formula	case	theory	remark	result
H-terminated Si(100)-(2×1) with one H per dimer atom	reaction Si-H* + SiCl4 → Si-SiCl3* + HCl (ligand exchange on a hydrogen-ended surface), 1.18 nm² slab cell	ωB97M-V//r2SCAN+rVV10	not checked against measurements	forward reaction barrier from the adsorbed state 2.19 eV; TS energy vs. separated reactants 1.80 eV; reverse activation barrier measured from the adsorbed final state 1.57 eV; ΔE‡_overall, largest rise from any state to a subsequent one, desorption step included 2.19 eV
hydroxylated α-cristobalite SiO2(101) with 4.9 single silanols per nm²	reaction O-SiMe3* + NH2 → O-SiMe2(CH2)* + NH3 (hydrogen abstraction by a radical; following O-H* + SiMe3(NMe2) → O-SiMe3* + HNMe2; the grafted Si is bonded to one O of the surface), 1.63 nm² slab cell	r2SCAN+rVV10	not checked against measurements; depends on whether the radical takes a hydrogen bond	forward reaction barrier from the adsorbed state 0.65 eV; TS energy vs. separated reactants 0.16 eV; reverse activation barrier measured from the adsorbed final state 0.68 eV
otherwise H-covered Si(001)-2×1	reaction H* + Cl* → HCl(g) (recombinative desorption) at neighbouring atoms of two dimers in one row (Si-H and Ge-Cl), 2.36 nm² cell	HSE06-D3(BJ)//r2SCAN+rVV10	r2SCAN+rVV10 missed its lab check on barriers; a lower path may exist; the saddle may be that of another motion	ΔE‡ 2.63 eV; reverse activation barrier measured from the adsorbed final state 0.01 eV; ΔE‡_overall, largest rise from any state to a subsequent one, desorption step included 2.70 eV